- GaMnNO (#29), in the unit cell of ZnGaNO: r²SCAN (remark: doubtful) reflectance at 589 nm 14.85 %, extinction coefficient κ (λ = 589 nm) 0.121
- CuAg (#123): r²SCAN reflectance at 589 nm 83.94 %, n(589 nm) 0.555, extinction coefficient κ (λ = 589 nm) 3.378, n(193 nm) 1.035, extinction coefficient κ (λ = 193 nm) 1.366
- Co<sub>2</sub>Sr<sub>2</sub>GeSi (#99), in the unit cell of Sr<sub>2</sub>Rh<sub>2</sub>GeSi: PBEsol reflectance at 589 nm 35.05 %, n(589 nm) 2.243, extinction coefficient κ (λ = 589 nm) 1.816, n(193 nm) 1.821, extinction coefficient κ (λ = 193 nm) 1.470
- Sr2HgGe (Fm-3m): PBEsol reflectance at 589 nm 61.30 %, n(589 nm) 2.706
- Mg<sub>2</sub>Sr<sub>2</sub>SiGe (#26), in the unit cell of Ba<sub>2</sub>Mg<sub>2</sub>SiGe: PBEsol reflectance at 589 nm 60.13 %, n(589 nm) 4.066, extinction coefficient κ (λ = 589 nm) 3.889, n(193 nm) 0.624, extinction coefficient κ (λ = 193 nm) 1.637
- In<sub>4</sub>IrSc<sub>5</sub> (#123), (001)-plane biaxial strain: +0.5%: r²SCAN reflectance at 589 nm 51.34 %, n(589 nm) 3.226, extinction coefficient κ (λ = 589 nm) 2.943, n(193 nm) 0.831, extinction coefficient κ (λ = 193 nm) 2.387
- VK<sub>2</sub>FCl<sub>4</sub> (#123): PBEsol reflectance at 589 nm 8.668 %, n(589 nm) 1.833, extinction coefficient κ (λ = 589 nm) 0.036, n(193 nm) 1.649, extinction coefficient κ (λ = 193 nm) 0.435
- ThRhAs (P-43m): AM05 reflectance at 589 nm 50.89 %, n(589 nm) 3.144, extinction coefficient κ (λ = 589 nm) 2.904, n(193 nm) 1.352, extinction coefficient κ (λ = 193 nm) 2.227